First-principles data

At the r2SCAN-D4/SMD//B3LYP-D4 level, Si-N bond breaking by H2O (H2SO4-assisted, aqueous, Si3N4 cluster model Si(NHSiH3)2F-NHSiH3) (associative mechanism, 3 additional explicit waters, preformed etchant complex at 1 mol/L) (remark: this method missed its lab check; no saddle was found, so a constrained structure stands in for it) shows a relative Gibbs energy of TS1 (Si-O formation, 25 °C, separated reactants taken as zero) of 43.4 kJ mol⁻¹.
At the PBE0-D3(BJ)/SMD//B3LYP-D4 level, Ga-N bond breaking by H2SO4(aq) in GaN modeled as a Ga(OH)2(H2O)-NHGa(OH)2(H2O) cluster (3 extra explicit H2O, [preassociated etchant] = 1 M, via initial coordination of the entering group to the metal) (remark: this method missed its lab check; the vibrations don't confirm a saddle; includes the metal's uptake of water; the metal may hold too few waters; forms with a further bridge, which can be much lower, were left out) shows a ΔG_TS1 referenced to the separate reactants (Ga–O bond making and H transfer, T = 25 °C) of -36.6 kJ mol⁻¹.
At the r2SCAN-D4/SMD//B3LYP-D4 level, In–Sb bond cleavage in InCl2(H2O)-SbH2 (a cluster model of InSb) by OH⁻ in aqueous solution (3 more waters included explicitly, 1 mol dm⁻³ etchant, proceeds by hydrolysis) (remark: this method missed its lab check; no saddle was found, so a constrained structure stands in for it; includes the metal's uptake of water; the metal may hold too few waters) shows a Gibbs energy of the first transition state relative to the separated reactants (In-Sb breaks, 25 °C) of 74.7 kJ/mol.
At the ωB97M-V/SMD//B3LYP-D4 level, the oxidation of the Si–Si bond in the silicon cluster model Si(SiH3)F2-SiH3 by ClO⁻ in aqueous solution (with 3 extra water molecules treated explicitly, 1 mol L⁻¹ etchant, oxidation via a multistep mechanism) (remark: this method missed its lab check; no saddle was found, so a constrained structure stands in for it) shows a relative Gibbs energy of TS1 (Si-O formation, 25 °C, separated reactants taken as zero) of 35.7 kJ mol⁻¹.
At the DLPNO-CCSD(T)/CBS//B3LYP-D4 plus ωB97M-V/SMD solvation level, Si–O bond cleavage in SiF3-OSiH3 (a cluster model of SiO2) by NH2O⁻ in aqueous solution (with 3 extra explicit water molecules and 1 M etchant, via an associative route) (remark: this method missed its lab check; no saddle was found, so a constrained structure stands in for it; in ωB97M-V/SMD it lies below a neighboring minimum, so is no barrier from that side) shows a ΔG_TS1 referenced to the separate reactants (Si–N bond making and H transfer, T = 25 °C) of 36.2 kJ mol⁻¹.
According to LC-ωPBE-D3(BJ)/SMD//B3LYP-D4, aq. H2O2 oxidation of GeF3-SnH3 (Ge-Sn bond, GeSn cluster model) (with 3 extra water molecules treated explicitly, 1 mol L⁻¹ etchant, oxidation via a multistep mechanism) (remark: this method missed its lab check; the vibrations don't confirm a saddle) has a relative Gibbs energy of TS1 (Sn-O formation, 25 °C, separated reactants taken as zero) of 42.7 kJ mol⁻¹.
At the LC-ωPBE-D3(BJ)/SMD//B3LYP-D4 level, aqueous-phase Si–H bond scission by H3PO4 in the native silicon oxide model cluster Si(OSiH3)3-H (with 3 extra explicit water molecules and 1 M etchant, via an associative route) (remark: this method missed its lab check; in ωB97M-V/SMD it lies below a neighboring minimum, so is no barrier from that side) shows a ΔG_TS1 referenced to the separate reactants (Si–O bond making and H transfer, T = 25 °C) of 62.7 kJ mol⁻¹.
At the DLPNO-CCSD(T)/CBS//B3LYP-D4 plus ωB97M-V/SMD solvation level, hydrolytic Si–N scission by the acid H3O⁺(aq) in a Si(NH2)F2-NH2 cluster representing silicon nitride (with 3 extra explicit water molecules and 1 M etchant, via an associative route) (remark: this method missed its lab check; no saddle was found, so a constrained structure stands in for it; in ωB97M-V/SMD it lies below a neighboring minimum, so is no barrier from that side) shows a relative Gibbs energy of TS1 (Si-O formation, 25 °C, separated reactants taken as zero) of 26.9 kJ mol⁻¹.
At the ωB97M-V/C-PCM//B3LYP-D4 level, the aqueous cleavage of the Si-N bond of SiF3-NHSiH3 (a cluster model of silicon nitride) by acetic acid (3 further explicit waters, etchant at 1 mol/L, associative path) (remark: this method missed its lab check; no saddle was found, so a constrained structure stands in for it; in ωB97M-V/SMD it lies below a neighboring minimum, so is no barrier from that side) shows a relative Gibbs energy of TS1 (Si-O formation, 25 °C, separated reactants taken as zero) of 26.3 kJ mol⁻¹.
According to r2SCAN-D4/SMD//B3LYP-D4, Ge–Si bond cleavage in GeH(GeH3)2-SiH3 (a cluster model of SiGe) by OH⁻ in aqueous solution (explicit solvation by 3 extra waters, 1 molar etchant, direct channel, not via an adduct) (remark: this method missed its lab check; no saddle was found, so a constrained structure stands in for it) has a free energy of activation for step 1 (Ge-Si bond rupture with Ge-O bond formation) relative to the separate reactants at 25 °C of 126.0 kJ mol⁻¹.
At the ωB97M-V/C-PCM//B3LYP-D4 level, the aqueous cleavage of the Si-H bond of SiH(SiH3)2-H (a cluster model of silicon) by HF with acetic acid (associative mechanism, 3 additional explicit waters, preformed etchant complex at 1 mol/L) (remark: this method missed its lab check; in ωB97M-V/SMD it lies below a neighboring minimum, so is no barrier from that side) shows a relative Gibbs free energy of TS1 (Si-F bond forming and 3 H transfers, 25 °C, separated reactants set to zero) of 96.1 kJ mol⁻¹ and a G_TS2 − ΣG(isolated reactants) at 25 °C (cleavage of the Si–H bond accompanied by 2 H transfers) of 92.4 kJ mol⁻¹.
According to ωB97M-V/C-PCM//B3LYP-D4, Si-Ge bond breaking by HF(aq) in SiGe modeled as a SiH2(GeH3)-GeH3 cluster (with 3 extra explicit water molecules and 1 M etchant, via an associative route) (remark: this method missed its lab check; in ωB97M-V/SMD it lies below a neighboring minimum, so is no barrier from that side) has a relative Gibbs free energy of TS1 (Si-F bond forming and 2 H transfers, 25 °C, separated reactants set to zero) of 87.8 kJ mol⁻¹ and a free energy of the third activated complex (H transfer) relative to the sum of the individual reactant free energies at 25 °C of 94.8 kJ mol⁻¹.
At the ωB97M-V/C-PCM//B3LYP-D4 level, HF2⁻-induced Si–Si bond breaking in water at a SiHF-Si edge position of the H-passivated Si10 cage mimicking Si(100) (with 3 extra explicit water molecules and 1 M etchant, via an associative route) (remark: this method missed its lab check; no saddle was found, so a constrained structure stands in for it) shows a relative Gibbs energy of TS1 (Si-F formation, 25 °C, separated reactants taken as zero) of 53.4 kJ mol⁻¹.
At the PBE0-D3(BJ)/SMD//B3LYP-D4 level, Ti–O bond cleavage in Ti(OH)2F-OTi(OH)3 (a cluster model of TiO2) by HF together with H3O⁺ in aqueous solution (3 extra explicit H2O, [preassociated etchant] = 1 M, via initial coordination of the entering group to the metal) (remark: this method missed its lab check; the vibrations don't confirm a saddle; includes the metal's uptake of water; the metal may hold too few waters; forms with a further bridge, which can be much lower, were left out) shows a relative Gibbs free energy of TS1 (Ti-F bond forming and 2 H transfers, 25 °C, separated reactants set to zero) of 20.5 kJ mol⁻¹.
At the r2SCAN-D4/SMD//B3LYP-D4 level, the aqueous cleavage of the Si-N bond of Si(CH3)(OH)2-NHSiH3 (a cluster model of SiCN) by water (3 further explicit waters, in pure water, associative path) (remark: this method missed its lab check; in ωB97M-V/SMD it lies below a neighboring minimum, so is no barrier from that side) shows a ΔG_TS1 referenced to the separate reactants (Si–O bond making and H transfer, T = 25 °C) of 81.5 kJ mol⁻¹ and a free energy at 25 °C of the transition state TS2 for Si–N cleavage with 2-fold H transfer relative to the reactants at infinite separation of 76.3 kJ mol⁻¹.
According to PBE0-D3(BJ)/SMD//B3LYP-D4, the aqueous cleavage of the Si-O bond of Si(OH)2-O in the ring Si(OH)2O(Si(OH)2O) (a cluster model of strained SiO2) by H3PO4 (with 3 extra explicit water molecules and 1 M etchant, via an associative route) (remark: this method missed its lab check; in ωB97M-V/SMD it lies below a neighboring minimum, so is no barrier from that side; a structure keeps a stray imaginary mode) has a relative Gibbs energy of TS1 (Si-O formation, 25 °C, separated reactants taken as zero) of 14.2 kJ mol⁻¹.
According to LC-ωPBE-D3(BJ)/SMD//B3LYP-D4, aq. Br2 oxidation of GeH2(OH)-SGeH3 (Ge-S bond, GeS2 cluster model) (with 3 extra water molecules treated explicitly, 1 mol L⁻¹ etchant, oxidation via a multistep mechanism) (remark: this method missed its lab check; no saddle was found, so a constrained structure stands in for it; in ωB97M-V/SMD it lies below a neighboring minimum, so is no barrier from that side) has a relative Gibbs energy of TS1 (S-Br formation, 25 °C, separated reactants taken as zero) of 25.2 kJ mol⁻¹ and a Gibbs energy of the fourth transition state relative to the separated reactants (Br-Br breaks, 25 °C) of -23.2 kJ/mol.
At the ωB97M-V/C-PCM//B3LYP-D4 level, the wet-etch step in which aqueous HF2⁻ breaks the Si-O bond of the SiGe oxide model SiF3-OGe(OH)3 (with 3 extra explicit water molecules and 1 M etchant, via an associative route) (remark: this method missed its lab check; no saddle was found, so a constrained structure stands in for it) shows a relative Gibbs energy of TS1 (Si-F formation, 25 °C, separated reactants taken as zero) of 12.7 kJ mol⁻¹.
At the ωB97M-V/SMD//B3LYP-D4 level, Sn-O bond breaking by HF(aq) in SnO2 modeled as a Sn(OH)3-OSn(OH)3 cluster (no further explicit waters, etchant at 1 mol/L, a path on which the metal first binds the new group) (remark: this method missed its lab check; in ωB97M-V/SMD it lies below a neighboring minimum, so is no barrier from that side; includes the metal's uptake of water; the metal may hold too few waters; forms with a further bridge, which can be much lower, were left out) shows a ΔG_TS1 referenced to the separate reactants (Sn–F bond making and H transfer, T = 25 °C) of -2.3 kJ mol⁻¹.
At the LC-ωPBE-D3(BJ)/SMD//B3LYP-D4 level, the aqueous cleavage of the Ge-Ge bond of Ge(GeH3)F2-GeH3 (a cluster model of germanium) by F⁻ (3 further explicit waters, etchant at 1 mol/L, associative path) (remark: this method missed its lab check; no saddle was found, so a constrained structure stands in for it) shows a relative Gibbs energy of TS1 (Ge-F formation, 25 °C, separated reactants taken as zero) of 36.1 kJ mol⁻¹.
At the ωB97M-V/SMD//B3LYP-D4 level, the aqueous cleavage of the Si-N bond of Si(NH2)F2-NHSiH3 (a cluster model of silicon nitride) by H3PO4 (3 further explicit waters, etchant at 1 mol/L, associative path) (remark: this method missed its lab check; the vibrations don't confirm a saddle) shows a relative Gibbs energy of TS1 (Si-O formation, 25 °C, separated reactants taken as zero) of 35.8 kJ mol⁻¹.
At the r2SCAN-D4/SMD//B3LYP-D4 level, the oxidation of the Si–Ge bond in the SiGe cluster model SiHF2-GeH3 by HO2⁻ in water (with 3 extra water molecules treated explicitly, 1 mol L⁻¹ etchant, oxidation via a multistep mechanism) (remark: this method missed its lab check; no saddle was found, so a constrained structure stands in for it; in ωB97M-V/SMD it lies below a neighboring minimum, so is no barrier from that side) shows a relative Gibbs energy of TS1 (Si-O formation, 25 °C, separated reactants taken as zero) of 18.8 kJ mol⁻¹.
According to ωB97M-V/SMD//B3LYP-D4, hydrolysis of the Si–N bond in the silicon nitride cluster model SiF3-N(SiH3)2 by water in aqueous solution (associative route in pure H₂O, 3 explicit waters in addition to the reactants) (remark: this method missed its lab check; no saddle was found, so a constrained structure stands in for it) has a ΔG_TS1 referenced to the separate reactants (Si–O bond making and H transfer, T = 25 °C) of 29.4 kJ mol⁻¹.
At the r2SCAN-D4/SMD//B3LYP-D4 level, aqueous Si-O scission with F⁻ as the etching species (Si(OH)F2-OSiH3 cluster for SiO2) (with 3 extra explicit water molecules and 1 M etchant, via an associative route) (remark: this method missed its lab check; no saddle was found, so a constrained structure stands in for it) shows a relative Gibbs energy of TS1 (Si-F formation, 25 °C, separated reactants taken as zero) of 20.5 kJ mol⁻¹.
According to r2SCAN-D4/SMD//B3LYP-D4, the acid hydrolysis reaction [GeF4–F]⁻(aq) + H3O⁺(aq) (Ge–F cleavage) (with 3 extra explicit water molecules and 1 M etchant, via an associative route) (remark: this method missed its lab check; a structure keeps a stray imaginary mode) has a relative Gibbs energy of TS1 (Ge-O formation, 25 °C, separated reactants taken as zero) of 27.1 kJ mol⁻¹.
According to LC-ωPBE-D3(BJ)/SMD//B3LYP-D4, Si(OH)3–OSi(OH)3 + H2O (aqueous Si–O cleavage, SiO2 cluster model) (associative route in pure H₂O, 4 explicit waters in addition to the reactants) (remark: this method missed its lab check; in ωB97M-V/SMD it lies below a neighboring minimum, so is no barrier from that side) has a relative Gibbs free energy of TS1 (Si-O bond forming and 2 H transfers, 25 °C, separated reactants set to zero) of 72.7 kJ mol⁻¹ and a Gibbs free energy of TS2 (Si–O bond cleavage with H transfer) relative to the separated reactants at 25 °C of 74.3 kJ mol⁻¹.
At the PBE0-D3(BJ)/SMD//B3LYP-D4 level, the aqueous cleavage of the Si-Br bond of SiH2(SiH3)-Br (a cluster model of silicon after a halogen's etch) by acid hydrolysis with H3O⁺ (3 further explicit waters, etchant at 1 mol/L, associative path) (remark: this method missed its lab check; no saddle was found, so a constrained structure stands in for it; probably too high, as the hydronium must stay beside the bond) shows a relative Gibbs energy of TS1 (Si-O formation, 25 °C, separated reactants taken as zero) of 54.8 kJ mol⁻¹.
According to ωB97M-V/SMD//B3LYP-D4, aq. H2O2 oxidation of SiH2(GeH3)-GeH3 (Si-Ge bond, SiGe cluster model) (with 3 extra water molecules treated explicitly, 1 mol L⁻¹ etchant, oxidation via a multistep mechanism) (remark: this method missed its lab check; in ωB97M-V/SMD it lies below a neighboring minimum, so is no barrier from that side) has a relative Gibbs free energy of TS1 (Si-O bond forming and 2 H transfers, 25 °C, separated reactants set to zero) of 101.3 kJ mol⁻¹.
According to PBE0-D3(BJ)/SMD//B3LYP-D4, Ge–O scission by HF(aq) + H3O⁺(aq) in the Ge(OH)2F-OSiH3 cluster representing the oxide of SiGe (associative mechanism, 3 additional explicit waters, preformed etchant complex at 1 mol/L) (remark: this method missed its lab check; in ωB97M-V/SMD it lies below a neighboring minimum, so is no barrier from that side) has a ΔG_TS1 referenced to the separate reactants (Ge–F bond making and H transfer, T = 25 °C) of 31.1 kJ mol⁻¹, a ΔG(separated reactants → TS2) at 25 °C (H transfer) of 16.0 kJ mol⁻¹ and a free energy ΔG at 25 °C of transition state 5 (transfer of hydrogen) relative to the free reactants of 24.3 kJ mol⁻¹.
According to ωB97M-V/SMD//B3LYP-D4, the aqueous oxidation of the Si-H bond of Si(SiH3)F2-H (a cluster model of silicon) by HO2⁻ (3 further explicit waters, etchant at 1 mol/L, multistep oxidation) (remark: this method missed its lab check; no saddle was found, so a constrained structure stands in for it) has a relative Gibbs energy of TS1 (Si-O formation, 25 °C, separated reactants taken as zero) of 16.5 kJ mol⁻¹.
At the DLPNO-CCSD(T)/CBS//B3LYP-D4 plus ωB97M-V/SMD solvation level, the aqueous cleavage of the Ge-H bond of GeH2(SiH3)-H (a cluster model of SiGe) by OH⁻ (3 further explicit waters, etchant at 1 mol/L, direct path with no adduct) (remark: this method missed its lab check; no saddle was found, so a constrained structure stands in for it) shows a free energy of activation for step 1 (Ge-H bond rupture with Ge-O bond formation) relative to the separate reactants at 25 °C of 132.9 kJ mol⁻¹.
At the PBE0-D3(BJ)/SMD//B3LYP-D4 level, Ge–H bond scission by OH⁻(aq) in the GeH(GeH3)2-H cluster model of germanium (explicit solvation by 6 extra waters, 1 molar etchant, direct channel, not via an adduct) (remark: this method missed its lab check; no saddle was found, so a constrained structure stands in for it) shows a free energy of activation for step 1 (Ge-H bond rupture with Ge-O bond formation) relative to the separate reactants at 25 °C of 120.9 kJ mol⁻¹.